First-principles data

Within HSE06 on r2SCAN geometries, an O atom (bonded to 2 In and 1 Ga at 1.84 to 2.15 Å) (the lower in coupling of 2 such) in amorphous In-Ga-Zn oxide (In:Ga:Zn = 3:1:1) (defect-free, quenched sample 2) (remark: such values missed their lab check; a learned potential made the glass) is found to have a ¹⁷O quadrupolar coupling constant C_Q of -3.66 MHz. Within PBEsol, an isolated Rh adatom on Rh(111) (remark: functionals disagree on its spin) is found to have an adatom–Rh bond length (shortest) at the lowest-barrier diffusion transition state of 2.39 Å, an adatom height at the transition state of the easiest hop, relative to the clean surface's outermost atom of 1.91 Å, a Bader charge at the saddle point for the most favorable hop of 0.02 e and an abs(m_s) of the adatom from Hirshfeld partitioning, saddle point of the lowest-barrier hop of 0.00 Bohr magnetons. Within LAK on r2SCAN geometries, a Ga atom (bonded to 5 O; to 4 O without the defect; 3.94 Å from the defect) at an O vacancy (charge +2; the missing O was bonded to 1 In and 2 Ga; nearest metals In at 1.8 Å, Ga at 2.1 Å, Ga at 2.9 Å, Zn at 3.2 Å and Ga at 3.3 Å) in amorphous indium gallium zinc oxide with an atomic ratio of In:Ga:Zn = 1:2:1 (remark: such values missed their lab check; a learned potential made the glass) is found to have a ⁷¹Ga quadrupolar coupling constant C_Q of -35.4 MHz. Within r2SCAN, Cu self-diffusion along the coincidence interface of Cu(111) with bcc Ta(110) (matched at 14:10 surface cells, rotated by 10.2°, Ta strained by 3.1% and -2.7%) (remark: this method missed its lab check; an idealized interface) is found to have an activation energy for diffusion along [-101] (including any defect formation energy) of 1.18 eV, an activation energy for diffusion along [1-21] (including any defect formation energy) of 1.18 eV and an activation energy in the easiest direction minus the bulk value of -0.78 eV. The etch step HCl(g) → Cl (on 1 Ge) + H (on 1 O) (HCl splitting its H-Cl bond, starting over Ge and O) on bare GeO₂ rutile (110) (cell area 1.07 nm²) was studied in RPBE//r2SCAN+rVV10 (remark: not checked against measurements; sensitive to the slab's thickness), where its relative energy of the product (separated reactants = 0) equals -0.93 eV. Within HSE06, Ga-site Al with added H close to the a-Al₂O₃/a-InGa₃Zn₂O₈ interface (2.1 angstroms inside the InGa₃Zn₂O₈ (amorphous) from interface 1) (remark: one site in one model; shallow levels aren't counted) is found to have a charge state stable throughout the band gap of amorphous InGa₃Zn₂O₈ of 1 e. AlN in P63mc (wurtzite structure, in biaxial tension in (10-10), equal strains in the plane, free along its normal) was studied in r2SCAN (remark: not checked against measurements), where its theoretical strength σ_th under biaxial loading (first maximum of true stress vs. strain) equals 40.6 GPa, its biaxial engineering strain at peak stress equals 16 % and its σ_ideal/M_biaxial equals 0.094. A Si dangling bond (backed by two C and one N) (charge -1; 0.4 Å into the 4H-SiC from the interface; nearest its centre are Si at 0.0 Å, N at 1.9 Å and C at 2.1 Å) in a stack of nitrided SiO₂ film on a 4H-SiC(11-20) substrate was studied in PBEsol on HSE06 geometries (remark: atoms' shifts narrowly missed their lab check; one small model of the interface), where its mean defect-induced chemical shift of the silicon 2p binding energy (initial state, 2 atoms, higher-valued of 2 environments at 3.2 Å from the defect centre) equals -0.56 eV, its average initial-state Si 2p BE shift due to the defect for 2 atoms 3.3 Å from its center equals -0.61 eV, its defect-induced initial-state N 1s CLS of a single atom at 3.4 Å from the centre of the defect equals -0.53 eV, its defect-induced initial-state O 1s CLS of a single atom at 3.4 Å from the centre of the defect equals -0.51 eV, its defect-induced initial-state O 1s CLS of a single atom at 3.5 Å from the centre of the defect equals -0.42 eV and its defect-induced initial-state C 1s CLS of a single atom at 3.6 Å from the centre of the defect equals -0.46 eV. Within RPBE//rev-vdW-DF2, Al(N(CH3)2)(iPr-amd) adsorbed on Al-terminated θ-CuAl2(001) (iPr-amd: N,N'-diisopropylacetamidinate) (remark: the same calculation in rev-vdW-DF2 missed its lab check) is found to have an energy of formation from Al(s), CH₄(g), NH₃(g) and H₂(g) of 9.42 eV. The reaction F(g) → F(surface) on TiN(111), with a full layer of O in the places of the next N, after adsorbing 3.2 F per nm² (0.93 nm² supercell) was studied in rev-vdW-DF2//r2SCAN+rVV10 (remark: not checked against measurements; a rebuilt layer, which a real surface needn't reach), where its mean reaction energy between zero coverage and this coverage equals -5.10 eV. Within PBEsol on r2SCAN geometries, 1/3[2-1-10](0001) slip in beryllium in P6₃/mmc, #194 (remark: not checked against measurements) is found to have an unstable SFE with out-of-plane relaxation only of 1608 mJ/m². Within PBE0-D3(BJ)//ωB97X-D3(BJ), gaseous W(NH2)3 (name: triamidotungsten) (remark: not checked against measurements) is found to have a vertical ionization energy of 7.37 eV, an E(neutral) − E(anion) with both at the neutral equilibrium geometry of 0.21 eV, an EA_ad of 0.25 eV and an anion VDE of 0.24 eV. Within ωB97M-V//r2SCAN+rVV10, Si(OEt)4 adsorbed on fluorinated monoclinic HfO2(001), with 7.6 bridging F per nm² (coverage 0.95 per nm², intact) (remark: not checked against measurements; one of several forms of this termination; the surface is metastable, as it has a lower form; at best metastable, as a reacted form is lower in r2SCAN+rVV10) is found to have an adsorption energy, negative when adsorption is favourable of -2.18 eV. Within ωB97M-V//PBE0-D3(BJ), the gas-phase reaction SnMe3(NMe2) → SnMe3 + NMe2 (remark: not checked against measurements) is found to have a DH_298 (bond dissociation enthalpy) of 264.8 kJ/mol, a ΔG (298 K, 1 bar) of 211 kJ/mol, a ΔG (500 K, 1 bar) of 174 kJ/mol and a ΔG (700 K, 1 bar) of 137 kJ/mol. P2 adsorbed on Si-terminated CoSi2(111) was studied in optB88-vdW//rev-vdW-DF2 (remark: the same calculation in rev-vdW-DF2 missed its lab check; some starts fell apart, so it may be short-lived), where its E_f (vs. PH₃(g), H₂(g)) equals -1.39 eV. The reaction N-SiH(NMe2)2* + NH2 → N-Si(NMe2)2* + NH3 (hydrogen abstraction by a radical; following N-H* + SiH(NMe2)3 → N-SiH(NMe2)2* + HNMe2; the grafted Si is bonded to one NH of the surface) on (0001) surface of β-Si₃N₄ covered with NH₂ (6.0 nm⁻²) and NH (6.0 nm⁻²) (cell area 1.50 nm²) was studied in RPBE//r2SCAN+rVV10 (remark: not checked against measurements; no saddle was found), where its overall activation energy (maximum energy increase from any state to any later state, including desorption) equals 0.00 eV. the isolated neutral Ru–Ru diatomic system (lowest electronic state found, relative to the separated-atom limit) was studied in scalar-relativistic MP2 (remark: not checked against measurements; less sure, as one determinant describes the pair poorly; far from CCSD(T), as second order isn't enough), where its interaction energy at a separation of 1.4 Å equals 16.39 eV. Within ωB97X-D3(BJ), the reactant complex of the gas-phase abstraction Rh(Me-amd)(CO)2 + OH → Rh(CH3NC(CH2)NCH3)(CO)2 + H2O (doublet; Me-amd: N,N'-dimethylacetamidinate) is found to have a S − ΣS(free reactants) at 298 K, 1 bar of -151.0 J/(mol K), a d(Rh–O) of the additional bond between the reactants of 2.13 Å, a Mayer bond order of the additional Rh–O bond between the two reactants of 0.82, an overall charge on the first reactant's atoms by Hirshfeld (stockholder) partitioning of 0.34 e and a summed atomic spin populations Σρ_spin of the reactant 1 fragment of 0.73. Within r2SCAN, the Si_Ti substitutional defect at the coherent heterointerface of C54 TiSi₂(001) and α-quartz SiO₂(0001) (O-terminated) (substituting on the most open Ti site, one antisite atom per 0.59 nm², matched at 1:1 surface cells, rotated by 0.1°, SiO2 strained by -2.9% and -3.4%, with a the shortest axis and c the longest) (remark: not checked against measurements; an idealized interface, with no sites tried inside the SiO2) is found to have a bulk-to-segregation-site energy difference for the solute, substitutional in bulk TiSi₂ as reference (negative = exothermic segregation) of -2.23 eV. the isolated neutral Re–Hg diatomic system (head-on approach along the lowest potential curve found, at the stated c.m. energy) was studied in scalar-relativistic CCSD(T) (remark: not checked against measurements; lacks spin-orbit coupling, which matters here; less sure, as one determinant describes the pair poorly), where its closest-approach distance at 10 eV equals 1.880 Å and its closest-approach distance at 30 eV equals 1.588 Å. Within ωB97X-D3(BJ), the insertion channel of the gas-phase SiCl₂ + WOF₄ reaction leading to WO(SiCl₂F)F₃ is found to have a 298 K reaction entropy at 1 bar of -153.2 J/(mol K) and a ΔZPE_rxn of 5.9 kJ/mol. the reaction SiHCl3* → SiCl3* + H* on Ni(111) was studied in optB88-vdW//rev-vdW-DF2 (remark: not checked against measurements), where its surface reaction energy ΔE, each adsorbate in its own cell equals -1.29 eV. Within PBE0-D3(BJ), gaseous GaCl2(Me-amd) (Me-amd: N,N'-dimethylacetamidinato) is found to have a μ of 6.52 D, a HOMO eigenvalue of -6.80 eV, a theoretical HOMO-LUMO energy gap of 6.22 eV, an E_ZPE of 352.1 kJ/mol, a standard molar entropy at 298 K of 489 J/(mol K) and a harmonic frequency of the strongest IR band of 1601 cm^-1. La on Hf's site in a stack of amorphous HfO2 between TiN(001) electrodes with 5.2 more O per nm² (2.9 Å from the electrode's outer plane at interface 1, at a site bonded to 1 N + 7 O, 8.6×10¹³ per cm²) was studied in HSE06 (remark: one site in one model), where its defect-induced gain in Bader electrons of the electrode equals -0.40 and its Bader charge on La equals 2.22 e.